low-density a-InGaZnO4 (ρ = 4.75 g/cm³), O atom (neighbours Ga at 1.81 Å (which has 4 O), In at 2.09 Å (5 O), Zn at 2.18 Å (5 O), In at 2.41 Å (5 O)), defect-free quenched configuration #8, spectral broadening 1 eV, measured ZnO peak used as the energy calibration standard by r2SCAN with a full core hole (remark: not checked against measurements; a learned potential made the glass) → peak cross-section of the O K-edge absorption (1st of 2 peaks) 1.04 Mb, peak cross-section of the O K-edge absorption (2nd of 2 peaks) 0.75 Mb
amorphous multicomponent oxide with In, Ga and Zn cations in a mole ratio of 2:3:1, O atom (neighbours Ga at 1.84 Å (which has 5 O), Ga at 1.85 Å (4 O), In at 2.07 Å (6 O)), defect-free quenched configuration #6, spectral broadening 1 eV, measured ZnO peak used as the energy calibration standard by LAK with a full core hole on r2SCAN geometries (remark: not checked against measurements; a learned potential made the glass) → peak cross-section of the O K-edge absorption (1st of 4 peaks) 0.82 Mb, peak cross-section of the O K-edge absorption (2nd of 4 peaks) 0.85 Mb, peak cross-section of the O K-edge absorption (3rd of 4 peaks) 0.94 Mb, peak cross-section of the O K-edge absorption (4th of 4 peaks) 0.62 Mb
amorphous oxide of Ga and Zn in the atomic ratio 2:1, O atom (neighbours Zn at 1.87 Å (which has 4 O), Ga at 1.88 Å (5 O), Zn at 1.95 Å (4 O)), defect-free quenched configuration #8, spectral broadening 1 eV, measured ZnO peak used as the energy calibration standard by r2SCAN with half a core hole (remark: not checked against measurements; a learned potential made the glass) → peak cross-section of the O K-edge absorption (1st of 3 peaks) 1.29 Mb, peak cross-section of the O K-edge absorption (2nd of 3 peaks) 0.74 Mb, peak cross-section of the O K-edge absorption (3rd of 3 peaks) 0.51 Mb
amorphous multicomponent oxide with In, Ga and Zn cations in a mole ratio of 3:2:1, O atom (neighbours In at 2.13 Å (which has 5 O), In at 2.16 Å (6 O), In at 2.21 Å (6 O), In at 2.35 Å (5 O)), defect-free quenched configuration #4, spectral broadening 1 eV, measured ZnO peak used as the energy calibration standard by r2SCAN with half a core hole (remark: not checked against measurements; a learned potential made the glass) → peak cross-section of the O K-edge absorption (1st of 4 peaks) 1.27 Mb, peak cross-section of the O K-edge absorption (2nd of 4 peaks) 0.82 Mb, peak cross-section of the O K-edge absorption (3rd of 4 peaks) 0.84 Mb, peak cross-section of the O K-edge absorption (4th of 4 peaks) 0.79 Mb
amorphous-phase Ga2O3, O atom (neighbours Ga at 1.86 Å (which has 4 O), Ga at 1.92 Å (5 O), Ga at 1.98 Å (6 O)), defect-free quenched configuration #8, spectral broadening 1 eV, measured ZnO peak used as the energy calibration standard by r2SCAN with half a core hole (remark: not checked against measurements; a learned potential made the glass) → peak cross-section of the O K-edge absorption (1st of 2 peaks) 1.31 Mb, peak cross-section of the O K-edge absorption (2nd of 2 peaks) 1.12 Mb
amorphous oxide of In and Zn in the atomic ratio 5:1, O atom (neighbours Zn at 2.05 Å (which has 5 O), In at 2.12 Å (6 O), In at 2.20 Å (6 O), In at 2.28 Å (6 O)), defect-free quenched configuration #1, spectral broadening 1 eV, measured ZnO peak used as the energy calibration standard by r2SCAN with half a core hole (remark: not checked against measurements; a learned potential made the glass) → peak cross-section of the O K-edge absorption (1st of 3 peaks) 0.91 Mb, peak cross-section of the O K-edge absorption (2nd of 3 peaks) 0.97 Mb, peak cross-section of the O K-edge absorption (3rd of 3 peaks) 1.01 Mb
amorphous Ga-Zn oxide (Ga:Zn = 5:1), O atom (neighbours Ga at 1.90 Å (which has 4 O), Ga at 1.90 Å (5 O), Ga at 2.12 Å (5 O), Zn at 2.14 Å (4 O); 3.09 Å from the defect) at an O vacancy (charge +2; the missing O was bonded to 3 Ga and 1 Zn; nearest metals Ga at 2.1 Å, Ga at 2.3 Å, Ga at 2.8 Å, Zn at 2.9 Å and Ga at 3.1 Å), 1 eV broadening, energy scale calibrated to ZnO's measured peak by LAK with a full core hole on r2SCAN geometries (remark: not checked against measurements; a learned potential made the glass; includes a lasting rearrangement of the glass) → peak cross-section of the O K-edge absorption (1st of 2 peaks) 1.04 Mb, peak cross-section of the O K-edge absorption (2nd of 2 peaks) 1.19 Mb
amorphous In-Ga oxide (In:Ga = 1:5), O atom (neighbours Ga at 1.82 Å (which has 4 O), Ga at 1.97 Å (4 O), In at 2.10 Å (5 O); 2.28 Å from the defect) at an O vacancy (charge +2; the missing O was bonded to 1 In and 2 Ga; nearest metals Ga at 2.2 Å, In at 2.3 Å, Ga at 2.7 Å, Ga at 2.9 Å and Ga at 3.3 Å), 1 eV broadening, energy scale calibrated to ZnO's measured peak by LAK with a full core hole on r2SCAN geometries (remark: not checked against measurements; a learned potential made the glass) → peak cross-section of the O K-edge absorption (1st of 3 peaks) 0.26 Mb, peak cross-section of the O K-edge absorption (2nd of 3 peaks) 1.08 Mb, peak cross-section of the O K-edge absorption (3rd of 3 peaks) 0.79 Mb
amorphous multicomponent oxide with In, Ga and Zn cations in a mole ratio of 4:1:1, O atom (neighbours Ga at 1.85 Å (which has 4 O), Zn at 1.92 Å (5 O), In at 2.17 Å (6 O)), defect-free quenched configuration #6, spectral broadening 1 eV, measured ZnO peak used as the energy calibration standard by r2SCAN with half a core hole (remark: not checked against measurements; a learned potential made the glass) → peak cross-section of the O K-edge absorption (1st of 3 peaks) 1.17 Mb, peak cross-section of the O K-edge absorption (2nd of 3 peaks) 1.00 Mb, peak cross-section of the O K-edge absorption (3rd of 3 peaks) 0.44 Mb